| Formula | Space group | Case | Method | Remark | Result |
|---|---|---|---|---|---|
| Na5InSe2S2 | P21 | +0.5% uniaxial strain along [001] | PBE0@PBE | - | calculated direct band gap 3.362 eV |
| NbAl5 | P6322 | - | AM05 | doubtful | electronic DOS in a window of about ±0.4 eV centered on the Fermi energy 0.497 states/eV per atom |
| hexagonal MoWS2Te2 | P-6m2 | at 6 GPa | PBE+D3(BJ) | without LO-TO splitting | ω_max(Γ) 419 cm^-1 |
| trigonal Mo2W3HfN6 | P-3m1 | at 8 GPa | DFT (LDA) | - | average volume per atom 9.8 Å^3/atom |